First-principles data

- Pb3Hf2TiO9 (P3m1): HSE06 hybrid DFT calculated widest gap near the Fermi level 3.965 eV, calculated gap between filled and empty levels 3.965 eV
- LuTaO4 (P2/c), Ir substituting for Lu, 1 in 4: HSE06 hybrid DFT calculated widest gap near the Fermi level 3.471 eV, calculated gap between filled and empty levels 3.471 eV
- PtRu (P4/nmm, tetragonal), point defect Ru(Pt)^{×}, 36-atom supercell: r2SCAN+SOC density of states within about 0.4 eV of the Fermi level 0.941 states/eV per atom
- ZnFe5 (Cmmm, orthorhombic): MACE-MPA-0 (machine-learned potential) bulk modulus 172 GPa